Simulation summary

## bare (-111) surface of monoclinic HfO2, Cl atom (in Cl3Hf; bonded to Hf, and to Hf of the surface; one of 2 alike) of the adsorbed product of the step HfCl4 → HfCl3* + Cl*, surface concentration Γ = 0.76 nm⁻²
r2SCAN on r2SCAN+rVV10 geometries results
remark: the product may have lower forms
Cl Bader charge (ground state): -0.68 e
QTAIM charge of Cl in the presence of the core hole, including the hole's charge: 0.04 e
screening electrons gained by the adsorbate with the core hole (Bader count, which overstates charge transfer): 0.22
range of initial-state Cl 2p3/2 core-level shifts among like atoms (max − min): 0.35 eV